When an H atom (neighbours Ga at 1.64 Å (which has 4 O), Zn at 1.76 Å (4 O); nearest O at 2.50 and 2.52 Å) at interstitial H (charge -1; as H on metal; nearest metals Ga at 1.6 Å, Zn at 1.8 Å, Ga at 3.0 Å, Ga at 3.3 Å and Zn at 3.4 Å) in amorphous InGaZnO_x (In/Ga/Zn molar ratio 1/3/2) is calculated with r2SCAN meta-GGA (remark: such values missed their lab check, which had only other elements; a learned potential made the glass; usually not the lowest form at this charge), the C_Q (e²qQ/h) of ²H is 0.081 MHz and the quadrupolar asymmetry is 0.17. We ran LAK on r²SCAN geometries on an H atom (neighbours In at 1.88 Å (which has 5 O), In at 2.05 Å (5 O); nearest O at 2.62 and 2.73 Å) at an O vacancy holding one H (charge -1; as H on metal; the missing O was bonded to 2 In and 1 Ga; nearest metals Ga at 1.6 Å, In at 1.9 Å, In at 2.3 Å, In at 3.2 Å and Zn at 3.3 Å) in amorphous InGaZnO_x (In/Ga/Zn molar ratio 1/2/1) (remark: such values missed their lab check, which had only other elements; a learned potential made the glass; metals trap two of the electrons, and in HSE06 such forms are almost never as stable as charge +1; the sign means little, as η is near 1) and found that its C_Q (e²qQ/h) of ²H is -0.030 MHz and its quadrupolar asymmetry is 0.99. We ran HSE06 on r²SCAN geometries on an H atom (of a hydroxyl; nearest O at 0.983 and 1.90 Å; its O has Ga at 1.85 Å (which has 4 O), In at 2.22 Å (5 O)) at interstitial H (charge -1; as a hydroxyl; nearest metals Ga at 2.3 Å, In at 2.6 Å, Zn at 3.0 Å, Ga at 3.1 Å and In at 3.1 Å) in amorphous InGaZnO4 of low density (4.75 g/cm³) (remark: such values missed their lab check, which had only other elements; a learned potential made the glass; metals trap two of the electrons, and in HSE06 such forms are almost never as stable as charge +1) and found that its C_Q (e²qQ/h) of ²H is 0.241 MHz and its quadrupolar asymmetry is 0.10. When an H atom (of a hydroxyl; nearest O at 0.980 and 2.06 Å; its O has In at 2.16 Å (which has 5 O), In at 2.22 Å (6 O)) at interstitial H (charge +1; as a hydroxyl; nearest metals Zn at 2.5 Å, In at 2.6 Å, In at 2.7 Å, In at 2.9 Å and In at 3.2 Å) in amorphous In-Ga-Zn oxide (In:Ga:Zn = 2:1:1) is calculated with LAK on r²SCAN geometries (remark: such values missed their lab check, which had only other elements; a learned potential made the glass), the C_Q (e²qQ/h) of ²H is 0.255 MHz and the quadrupolar asymmetry is 0.03. When an H atom (of a hydroxyl; nearest O at 0.971 and 2.41 Å; its O has Zn at 2.03 Å (which has 4 O), In at 2.25 Å (6 O), In at 2.33 Å (6 O)) at interstitial H (charge +1; as a hydroxyl; nearest metals Zn at 2.4 Å, Zn at 2.6 Å, In at 2.7 Å, In at 2.9 Å and Zn at 3.0 Å) in amorphous InGaZnO_x (In/Ga/Zn molar ratio 5/1/6) is calculated with HSE06 on r²SCAN geometries (remark: such values missed their lab check, which had only other elements; a learned potential made the glass), the C_Q (e²qQ/h) of ²H is 0.289 MHz and the quadrupolar asymmetry is 0.03. We ran LAK on r²SCAN geometries on an H atom (neighbours Zn at 1.67 Å (which has 3 O), Zn at 1.74 Å (3 O); nearest O at 2.83 and 2.88 Å) at an O vacancy holding one H (charge +1; as H on metal; the missing O was bonded to 1 Ga and 3 Zn; nearest metals Zn at 1.8 Å, Zn at 1.9 Å, Zn at 2.3 Å, Ga at 2.8 Å and Zn at 3.3 Å) in amorphous InGaZnO_x (In/Ga/Zn molar ratio 1/3/6) (remark: such values missed their lab check, which had only other elements; a learned potential made the glass) and found that its C_Q (e²qQ/h) of ²H is 0.049 MHz and its quadrupolar asymmetry is 0.69. When an H atom (of a hydroxyl; nearest O at 0.985 and 1.82 Å; its O has Zn at 2.11 Å (which has 4 O), In at 2.28 Å (5 O), In at 2.46 Å (5 O)) at an O vacancy holding two H (charge +2; as one H on metal and a hydroxyl; the missing O was bonded to 1 In, 1 Ga and 2 Zn; nearest metals Zn at 1.8 Å, Zn at 2.0 Å, Ga at 2.2 Å, In at 2.9 Å and Zn at 3.3 Å) in amorphous InGaZnO_x (In/Ga/Zn molar ratio 2/1/2) is calculated with r2SCAN meta-GGA (remark: such values missed their lab check, which had only other elements; a learned potential made the glass), the C_Q (e²qQ/h) of ²H is 0.235 MHz and the quadrupolar asymmetry is 0.04. When an H atom (neighbours In at 1.92 Å (which has 4 O), In at 2.02 Å (4 O); nearest O at 2.67 and 2.75 Å) at an O vacancy holding one H (charge -1; as H on metal; the missing O was bonded to 3 In; nearest metals In at 2.0 Å, In at 2.0 Å, In at 2.2 Å, In at 3.3 Å and In at 3.8 Å) in In-Zn-O in the amorphous phase (In:Zn at. ratio 2:1) is calculated with r2SCAN meta-GGA (remark: such values missed their lab check, which had only other elements; a learned potential made the glass; the structure isn't a minimum in HSE06; it may ionize in a larger cell; metals trap two of the electrons, and in HSE06 such forms are almost never as stable as charge +1; includes a lasting rearrangement of the glass), the C_Q (e²qQ/h) of ²H is 0.056 MHz and the quadrupolar asymmetry is 0.10. We ran r2SCAN meta-GGA on an H atom (neighbours In at 1.75 Å (which has 4 O); nearest O at 2.50 and 2.70 Å) at interstitial H (charge -1; as H on metal; nearest metals In at 1.8 Å, Ga at 2.7 Å, In at 2.9 Å, Ga at 3.3 Å and Ga at 3.7 Å) in amorphous InGaZnO_x (In/Ga/Zn molar ratio 2/2/1) (remark: such values missed their lab check, which had only other elements; a learned potential made the glass; usually not the lowest form at this charge; includes a lasting rearrangement of the glass) and found that its C_Q (e²qQ/h) of ²H is 0.055 MHz and its quadrupolar asymmetry is 0.05. When an H atom (of a hydroxyl; nearest O at 1.020 and 1.55 Å; its O has Ga at 1.85 Å (which has 4 O), In at 2.11 Å (5 O)) at interstitial H (charge +1; as a hydroxyl; nearest metals In at 2.4 Å, Ga at 2.5 Å, Ga at 2.6 Å, Ga at 2.8 Å and Ga at 3.0 Å) in amorphous InGaZnO_x (In/Ga/Zn molar ratio 1/4/1) is calculated with LAK on r²SCAN geometries (remark: such values missed their lab check, which had only other elements; a learned potential made the glass), the C_Q (e²qQ/h) of ²H is 0.146 MHz and the quadrupolar asymmetry is 0.17. We ran LAK on r²SCAN geometries on an H atom (of a hydroxyl; nearest O at 0.969 and 2.31 Å; its O has Ga at 1.92 Å (which has 4 O), Zn at 1.98 Å (4 O)) at interstitial H (charge -1; as a hydroxyl; nearest metals Ga at 2.3 Å, Zn at 2.4 Å, Ga at 2.7 Å, Ga at 2.8 Å and Zn at 2.9 Å) in Ga-Zn-O in the amorphous phase (Ga:Zn at. ratio 1:2) (remark: such values missed their lab check, which had only other elements; a learned potential made the glass; metals trap two of the electrons, and in HSE06 such forms are almost never as stable as charge +1) and found that its C_Q (e²qQ/h) of ²H is 0.288 MHz and its quadrupolar asymmetry is 0.06. We ran LAK on r²SCAN geometries on an H atom (of a hydroxyl; nearest O at 0.966 and 2.09 Å; its O has In at 2.10 Å (which has 6 O), In at 2.17 Å (5 O)) at interstitial H (charge -1; as a hydroxyl; nearest metals In at 2.4 Å, In at 2.5 Å, In at 2.6 Å, Ga at 2.8 Å and In at 3.1 Å) in amorphous In-Ga oxide (In:Ga = 2:1) (remark: such values missed their lab check, which had only other elements; a learned potential made the glass; the structure isn't a minimum in HSE06; it may ionize in a larger cell; metals trap two of the electrons, and in HSE06 such forms are almost never as stable as charge +1) and found that its C_Q (e²qQ/h) of ²H is 0.297 MHz and its quadrupolar asymmetry is 0.07.